First-principles data

Crystal  Symmetry  Method  Volume [Å³ per atom]
Al2 S3  #109  PET-OMat-S (machine-learned potential)  24.5
Ba1 O1  #186  DFT-LDA  22.7
Cu1 Mg4 Tl1  #97  DFT (PBEsol)  20.8
Ir1 V4  #12  HSE06 hybrid DFT  13.1